At the r2SCAN+rVV10 level, substitutional Zr_Hf defect at the (100) 180° domain wall of Pca2_1 HfO2 (defect at (0, 0, 0) of the nonpolar prototype cell, charge state 0, one per 51 Å² of a wall that preserves the tetragonal pattern and polar-layer registry) (remark: not checked against measurements) shows an unsigned energy difference of the defect between the two domains of 0.000 eV.